DFT results

Within r2SCAN, ScTiSi2 (No. 38) is found to have a Fermi-level density of states of 0.43 per eV per atom.
Ta3Pd2 (I4/mmm) was studied in r2SCAN, where its Fermi-level density of states equals 0.66 per eV per atom.
SrNi10P6 (No. 62) was studied in r2SCAN, where its Fermi-level density of states equals 0.49 per eV per atom.
Within r2SCAN, La8Zn2Ge (No. 12) is found to have a Fermi-level density of states of 0.98 per eV per atom.
Hf2ZrNiPd3As4 (No. 6) was studied in r2SCAN, where its Fermi-level density of states equals 0.088 per eV per atom.
LaPdSb2 (No. 129) was studied in r2SCAN+rVV10, where its Fermi-level density of states equals 0.68 per eV per atom.
Within r2SCAN, LaRuAsN (P4/nmm) is found to have a Fermi-level density of states of 0.31 per eV per atom.
Within r2SCAN, ScRuGe (No. 62) is found to have a Fermi-level density of states of 0.86 per eV per atom.